- a free-standing (100) film of 6 cation layers cut from polar orthorhombic (Pca21) HfO2, polar axis c, with 2 NH3 taken up on each face per 25 Å² cell: HSE06 on r2SCAN+rVV10 geometries (remark: not checked against measurements; it may have no barrier to the lower form; only metastable) surface energy per unit area (mean of both faces, relative to the crystal and free NH3 at 0 K) 0.67 J/m^2, E_rel w.r.t. monoclinic P21/c bulk and NH3(g) at 0 K 248.9 meV per cation, energy of adsorption on the initially bare film, per NH3 (negative when energetically favoured) -0.673 eV
- slab model of the monoclinic ZrO2 (110) surface (P21/c, free-standing, 5 cation layers), clean slab: r2SCAN on r2SCAN+rVV10 geometries (remark: not checked against measurements) surface energy per unit area (mean of both faces) 1.69 J/m^2, excess energy over the monoclinic bulk crystal (space group P21/c) 812.9 meV per cation, abs(E_vac(top face) − E_vac(bottom face)) 0.03 eV
- vacuum-separated Hf0.5Zr0.5O2 (010) slab containing 6 cation planes and constructed from the non-centrosymmetric orthorhombic structure (space group Pca2_1), polar direction c, Hf/Zr/Hf/Zr plane sequence, each surface loses 1 O per 27 Å² cell and gains 2 Cl per O lost: r2SCAN on r2SCAN+rVV10 geometries (remark: not checked against measurements) surface energy per unit area (mean of both faces, relative to the crystal and free HCl and H2O at 0 K) 1.09 J/m^2, E_form referenced to monoclinic P21/c bulk and free molecular HCl and H2O at 0 K 356.5 meV per cation, polymorph energy of the bulk from which the slab was cut, measured from the monoclinic (P21/c) bulk 54.6 meV per cation, E(products) − E(reactants) per O replaced by 2 Cl when the clean slab reacts with HCl and liberates H2O -1.440 eV, abs(E_vac(top face) − E_vac(bottom face)) 0.00 eV
- unsupported monoclinic θ-Al2O3(001) film (C2/m, 8 cation layers), orientation given in the axes of a 11.8 × 2.9 × 5.6 Å cell, both faces clean: r2SCAN on r2SCAN+rVV10 geometries (remark: not checked against measurements) surface energy per unit area (mean of both faces) 2.08 J/m^2, energy relative to the bulk α (corundum, R-3c) phase 332.0 meV per cation, energy of the crystal that it was cut from relative to the bulk α (corundum, R-3c) phase 54.6 meV per cation, abs(E_vac(top face) − E_vac(bottom face)) 0.00 eV
- ZrAl3 [I4/mmm], (103) surface, outer planes as cut: Zr/Al/Al/Al at depths of 0.0/0.4/0.8/1.2 Å, axes: 4.0 × 4.0 × 17.3 Å: optB88-vdW//rev-vdW-DF2 (remark: not checked against measurements) surface energy per unit area (at mid-range chemical potentials) 1.86 J/m^2
- (211) MoSi2 surface [I4/mmm], outer planes as cut: Si/Si/Mo/Si at depths of 0.0/0.5/0.9/1.4 Å, axes: 3.2 × 3.2 × 7.9 Å: r2SCAN+rVV10//rev-vdW-DF2 (remark: not checked against measurements) surface energy per unit area (at mid-range chemical potentials) 2.88 J/m^2